Computed values

According to DFT-PBEsol, Ni2In5 (C2/m, #12) has an atomic volume of 20.0 Å³/atom. At the r2SCAN+SOC level, Y4InGaN2 (P-6m2, #187) shows an atomic volume of 20.5 Å³/atom. According to DFT-HSE06, Pd6AuCu2Sn3 (Pmmm, #47) (-2.25% biaxial strain in the (010) plane) has a density of states within about 0.4 eV of the Fermi energy of 0.373 states/eV per atom, an E_strain of 7.172 meV atom⁻¹ and a mean in-plane stress σ_∥ (positive = tensile) of -3.321 GPa. According to MS-B86bl, FeZn6 (Fm-3m, #225) (spins ferromagnetic) has a computed bandgap of 0.00 eV.